First-principles data

Compound; Symmetry; Case; Theory; Remark; net magnetization [μB per atom]
Fe5Ge; P4/mmm; -; PBEsol; doubtful: it relaxed to a cell whose proportions differ from the given one's by over 8%; 1.59
Cu3 Ti2; P4/nmm; +3.6% biaxial strain in the (001) plane; r²SCAN; -; 0.07